With r²SCAN shifted to the HSE06 gap, we obtain for Al1 Ni2 Sb1 Ti2 (I-42d, No. 122) a refractive index at long wavelengths of 4.66, an electronic permittivity of 21.7, a refractive index at 589 nm of 4.56, a birefringence at long wavelengths of 0.019, a birefringence at 589 nm of 0.736 and an onset of direct absorption at 1 per μm of 0.96 eV.
Calculations on Cd1 Rb2 Te6 U2 (C2/m, No. 12) with r²SCAN+rVV10 shifted to the HSE06 gap yield a refractive index at long wavelengths of 2.67, an electronic permittivity of 7.14, a birefringence at long wavelengths of 0.707, a birefringence at 589 nm of 0.900, an onset of direct absorption at 1 per μm of 1.89 eV and a computed onset above band gap of 0.02 eV.
With r²SCAN+U+rVV10 shifted to the HSE06 gap, we obtain for CsCrPuCl6 (C2) a refractive index at long wavelengths of 1.65, an electronic permittivity of 2.71, a refractive index at 589 nm of 1.67, a birefringence at long wavelengths of 0.042, a birefringence at 589 nm of 0.052 and a Abbe number of 31.
Calculations on BiCuS2 (R-3m) with r²SCAN+rVV10 shifted to the HSE06 gap yield a refractive index at long wavelengths of 2.83, an electronic permittivity of 7.99, a refractive index at 589 nm of 3.17, a birefringence at long wavelengths of 0.082, a birefringence at 589 nm of 0.027 and an onset of direct absorption at 1 per μm of 2.48 eV.
Calculations on nickel manganite (Fdd2, No. 43) with r²SCAN+U shifted to the HSE06 gap yield a refractive index at long wavelengths of 2.17, an electronic permittivity of 4.72, a refractive index at 589 nm of 2.27, a birefringence at long wavelengths of 0.271, a birefringence at 589 nm of 0.286 and a Abbe number of 14.
With r²SCAN shifted to the HSE06 gap, we obtain for Sr2CmOsO6 (P21/c, No. 14) a refractive index at long wavelengths of 2.25, an electronic permittivity of 5.05, a refractive index at 589 nm of 2.42, a birefringence at long wavelengths of 0.009, a birefringence at 589 nm of 0.021 and an onset of direct absorption at 1 per μm of 2.59 eV.
Calculations on Ca3 F3 Se1 (R-3, No. 148) with r²SCAN shifted to the HSE06 gap yield a refractive index at long wavelengths of 2.12, an electronic permittivity of 4.51, a refractive index at 589 nm of 2.29, a birefringence at long wavelengths of 0.137, a birefringence at 589 nm of 0.463 and an onset of direct absorption at 1 per μm of 1.89 eV.
With r²SCAN+rVV10 shifted to the HSE06 gap, we obtain for C12H12CdN10O2 (P21/c, No. 14) a refractive index at long wavelengths of 1.83, an electronic permittivity of 3.35, a refractive index at 589 nm of 1.88, a birefringence at long wavelengths of 0.225, a birefringence at 589 nm of 0.251 and a Abbe number of 21.